DFT results

At the r2SCAN+rVV10//rev-vdW-DF2 level, the reaction Al(C2H5)2(Cp)* → Al(C2H5)(Cp)* + C2H5* on Al/Co-terminated CoAl(110) (remark: this method puts whole depositions too far uphill; the slab's lower magnetic state isn't used) shows a ΔE of reaction with adsorbates at infinite separation of -0.44 eV.

At the optB88-vdW//rev-vdW-DF2 level, the reaction HCO* → CH* + O* on Mo(321) (remark: not checked against measurements) shows a ΔE of reaction with adsorbates at infinite separation of -1.57 eV.